First-principles data

formula & system & theory & result \\
\hline
reactant complex (RC) for SnCl4 + CH3CH(CH3)OH → Sn(CH3CH(CH3)O)Cl3 + HCl (protolysis, gas phase) & spin multiplicity 1 & ωB97X-D3(BJ) & Sn-Cl distance (bond that the reaction breaks) 2.31 Å; Sn-Cl Mayer bond order (bond that the reaction breaks) 0.95; H-O distance (bond that the reaction breaks) 0.97 Å; H-O Mayer bond order (bond that the reaction breaks) 0.94; Sn-O distance (bond that the reaction forms) 2.33 Å; Sn-O Mayer bond order (bond that the reaction forms) 0.28 \\
gas-phase conversion of Sn(CH3O)2Cl2 to Sn(CH3O)3Cl via protonolysis by CH3OH with release of HCl & - & ωB97X-D3(BJ) & Sn-Cl distance (reacting bond in the first reactant) 2.30 Å; Sn-Cl Mayer bond order (reacting bond in the first reactant) 1.00; Hirshfeld charge on the Sn in the first reactant 0.69 e; H-O distance (reacting bond in the second reactant) 0.96 Å; H-O Mayer bond order (reacting bond in the second reactant) 0.98 \\